Computed values

compound; case; method; remark; result
β-Si3N4(0001) with mixed OH/NH termination (6.0 and 6.0 groups per nm², respectively); reaction Mo(MeCp)(CO)2(NO) → Mo(MeCp)(CO)(NO)* + CO (Mo(MeCp)(CO)2(NO) = dicarbonyl(methylcyclopentadienyl)(nitrosyl)molybdenum), 1.50 nm² supercell, gas pressure 10 Pa; transition-state theory on ωB97M-V//r2SCAN+rVV10; "r2SCAN+rVV10 missed its lab check on sticking probabilities; a lower path may exist; the slab has a lower form; with estimated vibrations"; log k (base 10, k in s⁻¹) for the surface reaction from the adsorbed state at 250 °C 0.0
clean Ru(0001); "reaction [C2H3O2]* + Hf(NO3)4 → NO3* + [C2H3O2]Hf(NO3)3* at a full inhibitor layer of acetic acid (bound by AcOH → C2H3O2* + ½ H2; 7.6 per nm²), 1.57 nm² supercell, gas pressure 10 Pa"; transition-state theory on rev-vdW-DF2//r2SCAN+rVV10; "not checked against measurements; an inhibitor lifts off the surface, over an unknown barrier; an unconfirmed saddle; the adsorbed precursor is ionized, so this holds only at about one per cell; with estimated vibrations"; log k (base 10, k in s⁻¹) for the surface reaction from the adsorbed state at 250 °C 5.1
OH-terminated amorphous HfO2 (6.7 OH nm⁻²); "reaction O-H* + HfCp(NMe2)3 → O-Hf(C5H5)(NMe2)2* + HNMe2 (HfCp(NMe2)3 = (cyclopentadienyl)tris(dimethylamido)hafnium) at a full inhibitor layer of pivalic acid (bound by tBuCOOH + OH* → C5H9O2* + H2O; 3.3 per nm²), less one molecule per cell,, 1.19 nm² supercell, gas pressure 10 Pa"; transition-state theory on rev-vdW-DF2//r2SCAN+rVV10; "not checked against measurements; one patch of a glass that a learned potential made; with estimated vibrations"; log k (base 10, k in s⁻¹) for the surface reaction from the adsorbed state at 250 °C -15.3
clean W(110); "reaction HfCl4 → HfCl3* + Cl* at a full inhibitor layer of butylamine (bound by BuNH2 → C4H10N* + ½ H2; 6.1 per nm²), less one molecule per cell,, 1.48 nm² supercell, gas pressure 10 Pa"; transition-state theory on rev-vdW-DF2//r2SCAN+rVV10; "not checked against measurements; from a constrained structure, not a true saddle; the inhibitors move aside, over an unknown barrier; the top may be a constrained point on the way into the layer; with estimated vibrations"; log k (base 10, k in s⁻¹) for the surface reaction from the adsorbed state at 250 °C -9.4
amorphous Al2O3 with 7.2 OH per nm²; "reaction MoCl5 → MoCl4* + Cl* at a full inhibitor layer of ethanol (bound by EtOH + OH* → C2H5O* + H2O; 5.4 per nm²), less one molecule per cell,, 1.11 nm² cell, gas at 10 Pa"; transition-state theory on optB88-vdW//r2SCAN+rVV10; "not checked against measurements; from a constrained structure, not a true saddle; one patch of a glass that a learned potential made; the slab has a lower form; the true top may be higher; with estimated vibrations"; log k (base 10, k in s⁻¹) for the surface reaction from the adsorbed state at 400 °C -2.8
methylated amorphous SiO2 with 2.8 Si-CH3/nm² and 1.4 OH/nm² (model of SiOCH); "reaction Ru(tmm)(CO)3 → Ru(tmm)(CO)2* + CO (Ru(tmm)(CO)3 = tricarbonyl(trimethylenemethane)ruthenium) at a full inhibitor layer of butyltrihydroxysilane (bound by Si(nBu)(OH)3 → SiC4H11O3* + H*; 2.8 per nm²), 1.45 nm² supercell, gas pressure 10 Pa"; transition-state theory on ωB97M-V//r2SCAN+rVV10; "not checked against measurements; a surface atom is drawn up, over an unknown barrier; an unconfirmed saddle; one patch of a glass that a learned potential made; the slab may have a lower form; with estimated vibrations"; log k (base 10, k in s⁻¹) for the surface reaction from the adsorbed state at 250 °C -4.2